Computed values

P in an interstitial position in wurtzite AlN (P6₃mc, hexagonal) (-1 charge state, 1 × 10²⁰ defects per cm³, excluding scattering by free carriers, isotropic average) was studied in HSE06 (partly with r2SCAN force constants) + T-matrix and Boltzmann transport (remark: the same calculation in r2SCAN missed its lab check on dopants that give free carriers; the defect's scattering is probably a little low), where its κph at 300 K for a 20 nm phonon-boundary scattering length equals 24.4 W/m·K, its κph at 300 K for a 100 nm phonon-boundary scattering length equals 43.3 W/m·K and its κph at 300 K for a 1000 nm phonon-boundary scattering length equals 60.0 W/m·K.
A La vacancy in hexagonal La₂O₃ (overall spin moment 1 μB when the defect charge is 0, 0 μB when it is -1, metastable arrangement when it is 0) was studied in HISS (remark: the same atoms are lower as another defect; such values missed their lab check), where its vertical transition energy for radiative electron capture, initial charge state 0 equals 3.34 eV and its vertical excitation energy from the defect level to the CBM, initial charge state -1 equals 5.82 eV.
Within DD-RSH-CAM, a Ce atom occupying a W lattice site in 2H-WS₂ (remark: a lower state may be missing; not checked against measurements) is found to have a maximum stable charge state, q_max of 0.00 e.
the gas-phase dissociative ionization e⁻ + GaCl2(NMe2) → GaCl(NMe2) + Cl⁺ + 2 e⁻ was studied in r2SCAN-D4//ωB97X-D3(BJ) (remark: not checked against measurements), where its thermodynamic threshold (T = 0 K) equals 17.32 eV.
Within ωB97M-V/SMD//B3LYP-D4, Ge-Si bond rupture by the OH⁻ anion in aqueous media for the native-oxide-capped SiGe cluster model Ge(OSiH₃)₃-SiH₃ (1 M etchant, 3 more waters treated explicitly, associative channel) (remark: this method missed its lab check) is found to have an electronic energy of the exit-channel complex relative to the separated-reactant asymptote of -124.2 kJ/mol.
Within r2SCAN on r2SCAN+rVV10 geometries, a surface O atom (bonded to H and Ga, and to Si of the adsorbate; donating an H bond to O; 0.2 Å above the adsorbate-free surface's top heavy atom) beside intact adsorbed trisilylamine on amorphous InGaZnO₄ surface with OH at an areal density of 6.9 nm⁻² (surface coverage 0.86 nm⁻²) (remark: one small patch, and a learned potential made the glass; the surface is metastable, as it has a lower form; at best metastable, as a reacted form is lower) is found to have a Bader effective charge of oxygen in the ground state of -1.41 e and an atoms-in-molecules (AIM) charge on O with the core vacancy present and its charge counted of -1.04 e.
A Ga atom (bonded to 4 O; 3.74 Å from the defect) at an O vacancy (charge 0; the missing O was bonded to 3 Ga; nearest metals Ga at 1.5 Å, Ga at 1.7 Å, Ga at 2.2 Å, Ga at 3.3 Å and Ga at 3.5 Å) in amorphous Ga2O3 was studied in r2SCAN (remark: such values missed their lab check; a learned potential made the glass), where its NQCC C_Q for Ga-71 equals 24.0 MHz and its EFG tensor asymmetry equals 0.55.
Within r2SCAN on r2SCAN+rVV10 geometries, intact adsorbed CoCp(CO)2 on O-covered Ir(111) (0.25 ML, fcc sites, 2×2) (surface coverage 0.98 nm⁻²) (remark: partly dissociated, with a bond stretched by over 18%; at best metastable, as a reacted form is lower; a bond of the surface opens) is found to have a surface work function in the presence of the adsorbate of 5.18 eV.
A hydroxyl's O at interstitial H (charge -1; with two electrons trapped on metals) in amorphous In-Ga-Zn oxide (In:Ga:Zn = 1:4:1) was studied in HSE06 ΔSCF on r2SCAN geometries (remark: a learned potential made the glass; without the cell's charged background, about 0.2 eV higher per unit of positive charge; some sites may ionize in a larger cell; some sites include a lasting rearrangement of the glass; most sites are probably less stable than at charge +1), where its mean O 1s core-level binding-energy shift over 8 sites (relative to the O mean in the defect-free film) equals 0.95 eV, its ΔBE(O 1s) relative to the O mean in the defect-free film (min of 8 sites) equals -0.10 eV and its O 1s chemical shift with respect to the average O 1s binding energy in the defect-free film, highest of 8 sites equals 1.41 eV.
the gas-phase bond fission of Si(SiH₃)Cl₂ yielding Si(SiH₃)Cl + Cl was studied in B2GP-PLYP-D3(BJ)//ωB97X-D3(BJ) (remark: not checked against measurements), where its bond dissociation energy D_0 equals 3.58 eV.
Within r2SCAN+rVV10, MeSO3H adsorbed on Si(100)-(2×1), with one Cl on each dimer atom (undissociated, 0.85 molecules/nm²) is found to have a net Bader charge of the adsorbate of -0.01 e and an adsorption-induced vacuum level shift of 0.48 eV.
A C atom (in C4H10Ga; bonded to 2 H, C and Ga; one of 2 alike) of the adsorbed product of the step O-H* + GaEt3 → O-GaEt2* + C2H6 on (0001)-oriented α-Al₂O₃ with its surface hydroxylated to 15.3 bridging OH per nm² (surface coverage 0.73 nm⁻²) was studied in r2SCAN on r2SCAN+rVV10 geometries (remark: the product may have lower forms), where its Bader effective charge of carbon in the ground state equals -0.29 e, its atoms-in-molecules (AIM) charge on C with the core vacancy present and its charge counted equals -1.15 e and its gain in QTAIM electron population of the adsorbate due to the core hole (exaggerates the charge transfer) equals 0.13.
Within ωB97M-V/SMD//B3LYP-D4, the second intermediate in the aqueous cleavage of the Si-Ge bond of Si(GeH3)(OH)2-GeH3 (a cluster model of SiGe) by HF with HCl (3 further explicit waters, etchant at 1 mol/L, its parts already together, associative path; at this point: with the bond broken and a new group on the center) is found to have a net atomic charge of the silicon centre from intrinsic atomic orbitals of 1.60 e, an IAO partial charge of the leaving germanium atom of -0.31 e and a Wiberg bond order (WBO) of the new silicon–fluorine bond of 0.62.
An O atom (bonded to 2 In and 1 Ga; 2.86 Å from the defect) at interstitial H (charge -1; as H on metal; nearest metals In at 2.0 Å, In at 2.1 Å, In at 2.3 Å, Zn at 2.8 Å and Ga at 3.4 Å) in amorphous oxide with a metal composition of In:Ga:Zn = 5:1:3 was studied in HSE06 on r2SCAN geometries (remark: such values missed their lab check; a learned potential made the glass; usually not the lowest form at this charge), where its electric quadrupole coupling constant C_Q of the O-17 nucleus equals 5.60 MHz.
Within r2SCAN, oxygen-deficient ferroelectric o-phase Hf₀.₅Zr₀.₅O₂ (Pca2_1), uncompensated, O-site vacancy fraction 1.56% (film orientation (111), biaxial strain -2%, alloy model: one Hf₁₆Zr₁₆O₆₃ SQS, domain state: single, tensor axes: 1 = long axis, 3 = P direction from the fluorite reference) (remark: not checked against measurements) is found to have a clamped-film piezoelectric coefficient d33,f along the film normal of -4.06 pm/V.
Within r2SCAN+rVV10, one Ir adatom on free-standing monolayer 1H-MoS₂ with a 21.8° pentagon-heptagon tilt boundary containing Mo-Mo bonds (at the saddle point for penetration through the sheet) is found to have a distance from the sheet's mid-plane of 0.40 angstrom, a Bader charge on the Ir atom of -0.32 e, an Ir magnetic moment (Hirshfeld) of 0.00 μ_B, a net spin magnetization of 1 μ_B, a nearest-neighbour Ir–S distance of 2.28 angstrom and a nearest-neighbour Ir–Mo distance of 2.41 angstrom.
Within ωB97M-V/C-PCM//B3LYP-D4 with no outer waters and a literature proton hydration energy, the aqueous-phase deprotonation step [HfF₂(OH)₂(H₂O)₂] → [HfF₂(OH)₃(H₂O)]⁻ + H⁺ (remark: the same calculation in ωB97M-V/SMD missed its lab check) is found to have a pKa value at 25 °C of 5.8.
Within r2SCAN, substitutional W on the Si sublattice paired with a single Si vacancy in W₅Si₃ (tungsten silicide) (I4/mcm, tetragonal) (remark: not checked against measurements) is found to have a pair binding energy (isolated defects minus complex) for Si vacancy and W on Si's site of 0.00 eV.
An ordered monolayer of the alkyne C12H5F17 (R-C≡CH → RCC* + ½ H2, R = 1H,1H,2H,2H-perfluorodecyl) on pristine (111) facet of Cu (coverage 3.04 molecules nm⁻², 1 per surface cell) was studied in rev-vdW-DF2 (remark: this kind of calculation missed its lab check; such changes were mostly too negative), where its ΔΦ equals -0.42 eV.
an In vacancy near the interface of amorphous Al₂O₃ on bixbyite In₂O₃(001) (at a depth of 3.7 Å from interface 1 in bixbyite In₂O₃) was studied in TASK (remark: one site in one model; shallow levels aren't counted), where its ground-state defect charge q for εF at the valence-band maximum of In₂O₃ (bixbyite) equals 1 e and its ground-state defect charge q for εF at the conduction-band minimum of In₂O₃ (bixbyite) equals -3 e.
Within r2SCAN-D4//PBE0-D3(BJ), the gas-phase reaction Zn(NMe2)2 + NH3 → Zn(NH2)(NMe2) + HNMe2 (remark: not checked against measurements; the saddle lies below the separated products; the barrier from the reactants' complex may be much higher) is found to have an apparent enthalpy barrier of the single step at 298 K, relative to infinitely separated reactants of -9.0 kJ/mol.
Within LDA on r2SCAN+rVV10 geometries, a free-standing (001) film of 5 cation layers cut from rutile (P42/mnm) TiO2 (bare) (remark: not checked against measurements) is found to have a surface energy per unit area (mean of both faces) of 2.0 J m⁻² and a magnitude of the vacuum-level offset between the two faces of 0.00 eV.
the aqueous oxidation of the Si-Ge bond of Si(GeH3)(OH)2-GeH3 (a cluster model of SiGe) by HO2⁻ (3 further explicit waters, etchant at 1 mol/L, multistep oxidation) was studied in PBE0-D3(BJ)/SMD//B3LYP-D4 (remark: this method missed its lab check; ωB97M-V's barriers for Ge and SiGe are far above those from measured etch rates), where its ΔG‡ at 25 °C (maximum rise in G from the reactants or any prior minimum) equals 44.4 kJ/mol and its lg(k/s⁻¹) per bond from Eyring theory at 25 °C and c(etchant) = 1 mol/L equals 5.0.
Within r2SCAN, H trapped at a vacancy of C in HfC (Fm-3m) (H next to 6 Hf, including the vacancy's formation, H taken from H2 gas, removed C referred to the pure element) (remark: not checked against measurements) is found to have a solution energy without ZPE correction of 0.54 eV and a zero-point-corrected energy of solution ΔE_sol of 0.54 eV.